DFT results

hydroxylated monoclinic-phase HfO2(-111) at 2.3 terminal plus 2.3 bridging OH per nm², reaction O-BCl2* + H2O → O-BCl(OH)* + HCl (co-reactant's ligand exchange; following O-H* + BCl3 → O-BCl2* + HCl; the grafted B is bonded to two O of the surface), simulation box cross-sectional area: 1.31 nm2
functional: transition-state theory on rev-vdW-DF2//r²SCAN+rVV10
remark: r2SCAN+rVV10 missed its lab check on barriers; the barrier may be largely the molecule's release from another site; the reference surface relaxed to a lower form
log10(r/s⁻¹) per free site from the gas at 1 Torr and 300 °C: -1.4
log10(r/s⁻¹) per free site from the gas at 1 Torr and 400 °C: -0.7
log_10 k(100 °C) for barrier crossing by the adsorbed reactant (k in s⁻¹): -7.5
log_10 k(200 °C) for barrier crossing by the adsorbed reactant (k in s⁻¹): -3.0
log_10 k(300 °C) for barrier crossing by the adsorbed reactant (k in s⁻¹): -0.1
log_10 k(400 °C) for barrier crossing by the adsorbed reactant (k in s⁻¹): 2.0

(10-10) face of α-quartz SiO2 carrying 7.6 vicinal silanol groups per nm², etch step (*O)2SiF2 + HF(g) → (*O)SiF3 + *OH (HF breaking the Si-O back bond, with a neighbouring group of the surface as the proton's relay; once the site has reacted with 1 HF), simulation box with 1.31 nm² in-plane area
functional: transition-state theory on rev-vdW-DF2//r²SCAN+rVV10
remark: r2SCAN+rVV10 missed its lab check on barriers
log10(r/s⁻¹) for barrier crossing per vacant site from the gas at 1 Torr and 250 °C: -4.0
log10(r/s⁻¹) for barrier crossing per vacant site from the gas at 1 Torr and 600 °C: -1.7
log10 of the forward rate constant (s⁻¹) at 25 °C, starting from the adsorbed reactant: -9.6
log10 of the forward rate constant (s⁻¹) at 250 °C, starting from the adsorbed reactant: -0.4
log10 of the forward rate constant (s⁻¹) at 600 °C, starting from the adsorbed reactant: 4.4

Ge(110), with one H on each top Ge atom, etch step (*Ge)(*GeH)2GeH + NF2(g) → (*Ge)(*GeH)2Ge• + NHF2(g) (NF2• taking H), 1.36 nm² cell
functional: transition-state theory on r²SCAN+rVV10
remark: this method missed its lab check on barriers; semilocal DFT tends to lower or remove radicals' barriers
log10(r/s⁻¹) for barrier crossing per vacant site from the gas at 1 Torr and 25 °C: 0.8
log10(r/s⁻¹) for barrier crossing per vacant site from the gas at 1 Torr and 250 °C: 1.6
log10(r/s⁻¹) for barrier crossing per vacant site from the gas at 1 Torr and 600 °C: 2.2
log10 of the forward rate constant (s⁻¹) at 25 °C, starting from the adsorbed reactant: 9.0

β-Si3N4(0001) slab with 6.0 NH2 and 6.0 NH surface sites per nm², reaction N-H* + GeH4 → N-GeH3* + H2 (first ligand exchange), simulation box cross-sectional area: 1.50 nm2
functional: transition-state theory on HSE06-D3(BJ)//r²SCAN+rVV10 with a ωB97M-V cluster correction
remark: r2SCAN+rVV10 missed its lab check on barriers
log10(r/s⁻¹) per free site from the gas at 1 Torr and 100 °C: -20.5
log10(r/s⁻¹) per free site from the gas at 1 Torr and 200 °C: -15.7
log10(r/s⁻¹) per free site from the gas at 1 Torr and 300 °C: -12.6
log10(r/s⁻¹) per free site from the gas at 1 Torr and 400 °C: -10.4
log_10 k(100 °C) for barrier crossing by the adsorbed reactant (k in s⁻¹): -14.2
log_10 k(200 °C) for barrier crossing by the adsorbed reactant (k in s⁻¹): -8.8

hydrogen-covered silicon (111) surface, reaction GeH3(g) + H* → GeH4(g) (abstraction by a radical) at a surface Si atom, slab model with a 1.15 nm² lateral cell
functional: transition-state theory on HSE06-D3(BJ)//r²SCAN+rVV10 with a ωB97M-V cluster correction
remark: r2SCAN+rVV10 missed its lab check on barriers; a barrierless path may exist
log10(rate/s⁻¹) per free site from the gas at 1 Torr, 400 °C: 4.1
log10(rate/s⁻¹) per free site from the gas at 1 Torr, 600 °C: 4.1
log10(rate/s⁻¹) per free site from the gas at 1 Torr, 800 °C: 4.2
log10(rate/s⁻¹) per free site from the gas at 1 Torr, 1000 °C: 4.2
base-10 logarithm of the rate constant (s⁻¹) at 400 °C, with the adsorbed state as the initial state: 12.0
base-10 logarithm of the rate constant (s⁻¹) at 600 °C, with the adsorbed state as the initial state: 12.2

clean GaAs(001)-c(4×4)β, reaction SbH3(g) → SbH2* + H* (dissociative adsorption) at the two atoms of one dimer (bare As and bare As), the dimer is the middle one of its block, 1.28 nm² cell
functional: transition-state theory on r²SCAN+rVV10
remark: this method missed its lab check on barriers
log10(rate/s⁻¹) per free site from the gas at 1 Torr, 400 °C: -5.3
log10(rate/s⁻¹) per free site from the gas at 1 Torr, 550 °C: -3.7
log10(rate/s⁻¹) per free site from the gas at 1 Torr, 700 °C: -2.6
base-10 logarithm of the rate constant (s⁻¹) at 400 °C, with the adsorbed state as the initial state: 2.5
base-10 logarithm of the rate constant (s⁻¹) at 550 °C, with the adsorbed state as the initial state: 4.4
base-10 logarithm of the rate constant (s⁻¹) at 700 °C, with the adsorbed state as the initial state: 5.6

clean (0001) face of α-phase Al2O3, etch step CF3I(g) → CF3 (on 1 O) + I (on 1 Al), with the surface's O-Al and O-Al formed (CF3I breaking its C-I bond), simulation box with 1.37 nm² in-plane area
functional: transition-state theory on RPBE//r²SCAN+rVV10
remark: not checked against measurements; the saddle may be that of another motion
log10(r/s⁻¹) for barrier crossing per vacant site from the gas at 1 Torr and 25 °C: -34.8
log10(r/s⁻¹) for barrier crossing per vacant site from the gas at 1 Torr and 250 °C: -19.2
log10(r/s⁻¹) for barrier crossing per vacant site from the gas at 1 Torr and 600 °C: -10.7

(100) HfF4 surface, ligand transfer F* + BF2Cl → Cl* + BF3, which hands Cl to a top Hf atom (originally bonded to 6 F), periodic surface cell, 1.52 nm² in area
functional: transition-state theory on HSE06-D3(BJ)//r²SCAN+rVV10
remark: r2SCAN+rVV10 missed its lab check on barriers; the products lie above the transition state
log10(rate/s⁻¹) per free site, from the gas at 1 Torr and 350 °C: 4.6

clean InN (11-20) facet, reaction GeH4(g) → GeH3* + H* (dissociative adsorption; GeH3 goes to the N atom and H to the In atom) at two bonded surface atoms (bare In and bare N), slab model with a 1.40 nm² lateral cell
functional: transition-state theory on rev-vdW-DF2//r²SCAN+rVV10
remark: r2SCAN+rVV10 missed its lab check on barriers
log10(rate/s⁻¹) per free site from the gas at 1 Torr, 400 °C: 0.4
log10(rate/s⁻¹) per free site from the gas at 1 Torr, 550 °C: 0.8
log10(rate/s⁻¹) per free site from the gas at 1 Torr, 700 °C: 1.1
base-10 logarithm of the rate constant (s⁻¹) at 400 °C, with the adsorbed state as the initial state: 7.5
base-10 logarithm of the rate constant (s⁻¹) at 550 °C, with the adsorbed state as the initial state: 8.3
base-10 logarithm of the rate constant (s⁻¹) at 700 °C, with the adsorbed state as the initial state: 8.8

diamond(100)-(2×1), with one F on each dimer atom, etch step (*C)2CF2 + H(g) → (*C)CHF2 + *C• (H• breaking the C-C back bond; once the site has reacted with 1 F2), 1.01 nm² cell
functional: transition-state theory on RPBE//r²SCAN+rVV10
remark: r2SCAN+rVV10 missed its lab check on barriers; semilocal DFT tends to lower or remove radicals' barriers
log10(rate/s⁻¹) per free site, from the gas at 1 Torr and 25 °C: -24.3
log10(rate/s⁻¹) per free site, from the gas at 1 Torr and 250 °C: -11.8
log10(rate/s⁻¹) per free site, from the gas at 1 Torr and 600 °C: -5.2

hydroxylated rutile SnO2(110), with 4.7 terminal OH and 4.7 bridging OH per nm², reaction O-GaEt2* + H2O → O-GaEt(OH)* + C2H6 (co-reactant's ligand exchange; following O-H* + GaEt3 → O-GaEt2* + C2H6; the grafted Ga is bonded to one O and one OH of the surface), 1.29 nm² cell
functional: transition-state theory on RPBE//r²SCAN+rVV10
remark: r2SCAN+rVV10 missed its lab check on barriers; sensitive to the slab's thickness
log10(rate/s⁻¹) per free site from the gas at 1 Torr, 100 °C: -11.9
log10(rate/s⁻¹) per free site from the gas at 1 Torr, 200 °C: -9.0
log10(rate/s⁻¹) per free site from the gas at 1 Torr, 300 °C: -7.1
log10(rate/s⁻¹) per free site from the gas at 1 Torr, 400 °C: -5.7
base-10 logarithm of the rate constant (s⁻¹) at 100 °C, with the adsorbed state as the initial state: -4.6
base-10 logarithm of the rate constant (s⁻¹) at 200 °C, with the adsorbed state as the initial state: -1.1

otherwise H-covered Ge(001) with a (2×1) reconstruction, reaction SiH3Cl(g) → SiH2Cl* + H* (dissociative adsorption; SiH2Cl goes to the Ge atom and H to the Sn atom) at the two atoms of one dimer (bare Ge and bare Sn), slab model with a 2.56 nm² lateral cell
functional: transition-state theory on rev-vdW-DF2//r²SCAN+rVV10
remark: r2SCAN+rVV10 missed its lab check on barriers
log10(rate/s⁻¹) per free site from the gas at 1 Torr, 300 °C: -3.5
log10(rate/s⁻¹) per free site from the gas at 1 Torr, 400 °C: -2.7
log10(rate/s⁻¹) per free site from the gas at 1 Torr, 500 °C: -2.1
base-10 logarithm of the rate constant (s⁻¹) at 300 °C, with the adsorbed state as the initial state: 3.5
base-10 logarithm of the rate constant (s⁻¹) at 400 °C, with the adsorbed state as the initial state: 4.7
base-10 logarithm of the rate constant (s⁻¹) at 500 °C, with the adsorbed state as the initial state: 5.6

GaN(0001) with co-adsorbed H on surrounding sites, reaction N2H4(g) + CH3* → N2H3* + CH4(g) (exchange with a surface group; the molecule's H atom bonds to the surface group's C atom, and the rest of the molecule stays on the surface) at a surface Ga atom, three out of four top-layer atoms carry H, as does an Ga next to the site, 1.05 nm² simulation cell
functional: transition-state theory on r²SCAN+rVV10
remark: not checked against measurements
log10(rate/s⁻¹) per free site from the gas at 1 Torr, 900 °C: 4.3
log10(rate/s⁻¹) per free site from the gas at 1 Torr, 1100 °C: 3.8
base-10 logarithm of the rate constant (s⁻¹) at 700 °C, with the adsorbed state as the initial state: 6.1
base-10 logarithm of the rate constant (s⁻¹) at 900 °C, with the adsorbed state as the initial state: 7.3
base-10 logarithm of the rate constant (s⁻¹) at 1100 °C, with the adsorbed state as the initial state: 8.1

GaF3(01-12) at its fivefold site, ligand transfer F* + SOCl2 → Cl* + SOFCl, which hands Cl to a top Ga atom (originally bonded to 5 F), periodic surface cell, 2.01 nm² in area
functional: transition-state theory on ωB97M-V//r²SCAN+rVV10
remark: r2SCAN+rVV10 missed its lab check on barriers; the barrier may be largely the molecule's release from another site; the products lie above the transition state
log10(rate/s⁻¹) per free site, from the gas at 1 Torr and 350 °C: 3.3
base-10 logarithm of the forward rate constant in s⁻¹ at 150 °C, with the adsorbed state as the initial state: 0.6
base-10 logarithm of the forward rate constant in s⁻¹ at 250 °C, with the adsorbed state as the initial state: 2.8
base-10 logarithm of the forward rate constant in s⁻¹ at 350 °C, with the adsorbed state as the initial state: 4.4

H-capped InP(001)-2×2, reaction Zn(CH3)2(g) + H* → ZnCH3* + CH4(g) (exchange with a surface group; the molecule's C atom bonds to the surface group's H atom, and the rest of the molecule stays on the surface) at a surface P atom, 1 H/dimer, cell area 1.39 nm²
functional: transition-state theory on r²SCAN+rVV10
remark: not checked against measurements
log10(rate/s⁻¹) per free site from the gas at 1 Torr, 400 °C: -0.5
log10(rate/s⁻¹) per free site from the gas at 1 Torr, 550 °C: 0.0
log10(rate/s⁻¹) per free site from the gas at 1 Torr, 700 °C: 0.3
base-10 logarithm of the rate constant (s⁻¹) at 400 °C, with the adsorbed state as the initial state: 5.9
base-10 logarithm of the rate constant (s⁻¹) at 550 °C, with the adsorbed state as the initial state: 7.1
base-10 logarithm of the rate constant (s⁻¹) at 700 °C, with the adsorbed state as the initial state: 7.9

Si0.5Ge0.5(100)-(2×1), with one Cl on each dimer atom, etch step (*Ge)GeCl3 + H(g) → *Ge• + GeHCl3(g) (H• breaking the last Ge-Ge back bond; once the site has reacted with 2 Cl2), at a site with one Ge that starts bonded to Cl at 2.17, Cl at 2.17, Cl at 2.19 and Ge at 2.57 Å, whose 2.57 Å bond breaks, 1.22 nm² cell
functional: transition-state theory on RPBE//r²SCAN+rVV10
remark: r2SCAN+rVV10 missed its lab check on barriers; a lower path may exist; includes the strain of a crowded layer; one random arrangement of the alloy; semilocal DFT tends to lower or remove radicals' barriers
log10(r/s⁻¹) for barrier crossing per vacant site from the gas at 1 Torr and 25 °C: -2.9
log10(r/s⁻¹) for barrier crossing per vacant site from the gas at 1 Torr and 250 °C: 0.5
log10(r/s⁻¹) for barrier crossing per vacant site from the gas at 1 Torr and 600 °C: 2.4

otherwise adsorbate-free β2(2×4) InAs(001), reaction PH3(g) + CH3* → PH2* + CH4(g) (exchange with a surface group; the molecule's H atom bonds to the surface group's C atom, and the rest of the molecule stays on the surface) at a surface In atom at the trench's edge, H on an adjacent As, 2.96 nm² surface cell
functional: transition-state theory on r²SCAN+rVV10
remark: not checked against measurements
log10(rate/s⁻¹) per free site from the gas at 1 Torr, 400 °C: -1.6
log10(rate/s⁻¹) per free site from the gas at 1 Torr, 550 °C: -0.9
log10(rate/s⁻¹) per free site from the gas at 1 Torr, 700 °C: -0.4
base-10 logarithm of the rate constant (s⁻¹) at 400 °C, with the adsorbed state as the initial state: 4.1
base-10 logarithm of the rate constant (s⁻¹) at 550 °C, with the adsorbed state as the initial state: 5.5
base-10 logarithm of the rate constant (s⁻¹) at 700 °C, with the adsorbed state as the initial state: 6.6

H-covered AlN(000-1) surface, reaction CH3(g) + H* → CH4(g) (abstraction by a radical) at a surface N atom, three-quarter H coverage of the outermost atoms, 1.00 nm² cell
functional: transition-state theory on HSE06-D3(BJ)//r²SCAN+rVV10
remark: r2SCAN+rVV10 missed its lab check on barriers
log10(r/s⁻¹) per free site from the gas at 1 Torr and 1100 °C: 3.4
log10(r/s⁻¹) per free site from the gas at 1 Torr and 1350 °C: 3.7
log10(r/s⁻¹) per free site from the gas at 1 Torr and 1600 °C: 3.9

OH-terminated amorphous InGaZnO4 (6.9 OH nm⁻²), reaction OH* + NH3 → NH2* + H2O (surface group's replacement), simulation box cross-sectional area: 1.16 nm2
functional: transition-state theory on rev-vdW-DF2//r²SCAN+rVV10
remark: not checked against measurements; a higher saddle may lie on the way; one patch of a glass that a learned potential made; the barrier may be largely the molecule's release from another site; the products lie above the transition state
log10(r/s⁻¹) per free site from the gas at 1 Torr and 200 °C: 2.1
log10(r/s⁻¹) per free site from the gas at 1 Torr and 300 °C: 2.0
log10(r/s⁻¹) per free site from the gas at 1 Torr and 400 °C: 1.9
log_10 k(100 °C) for barrier crossing by the adsorbed reactant (k in s⁻¹): 1.8
log_10 k(200 °C) for barrier crossing by the adsorbed reactant (k in s⁻¹): 3.9
log_10 k(300 °C) for barrier crossing by the adsorbed reactant (k in s⁻¹): 5.4

slab of GaP(001)-2×2 with an adlayer of H atoms, reaction Zn(C2H5)2(g) + H* → ZnC2H5* + C2H6(g) (exchange with a surface group; the molecule's C atom bonds to the surface group's H atom, and the rest of the molecule stays on the surface) at a surface P atom, 1 H/dimer, cell area 1.18 nm²
functional: transition-state theory on rev-vdW-DF2//r²SCAN+rVV10
remark: not checked against measurements
log10(r/s⁻¹) per free site from the gas at 1 Torr and 400 °C: -0.2
log10(r/s⁻¹) per free site from the gas at 1 Torr and 550 °C: 0.2
log10(r/s⁻¹) per free site from the gas at 1 Torr and 700 °C: 0.6
log_10 k(400 °C) for barrier crossing by the adsorbed reactant (k in s⁻¹): 7.3
log_10 k(550 °C) for barrier crossing by the adsorbed reactant (k in s⁻¹): 8.4
log_10 k(700 °C) for barrier crossing by the adsorbed reactant (k in s⁻¹): 9.1

otherwise H-covered Ge(001) with a (2×1) reconstruction, reaction SiHCl3(g) → SiHCl2* + Cl* (dissociative adsorption; SiHCl2 goes to the Ge atom and Cl to the B atom) at the two atoms of one dimer (bare Ge and bare B), slab model with a 2.56 nm² lateral cell
functional: transition-state theory on HSE06-D3(BJ)//r²SCAN+rVV10 with a ωB97M-V cluster correction
remark: r2SCAN+rVV10 missed its lab check on barriers
log10(rate/s⁻¹) per free site from the gas at 1 Torr, 300 °C: -0.7
log10(rate/s⁻¹) per free site from the gas at 1 Torr, 400 °C: -0.5
log10(rate/s⁻¹) per free site from the gas at 1 Torr, 500 °C: -0.3
base-10 logarithm of the rate constant (s⁻¹) at 300 °C, with the adsorbed state as the initial state: 6.2
base-10 logarithm of the rate constant (s⁻¹) at 400 °C, with the adsorbed state as the initial state: 7.0
base-10 logarithm of the rate constant (s⁻¹) at 500 °C, with the adsorbed state as the initial state: 7.6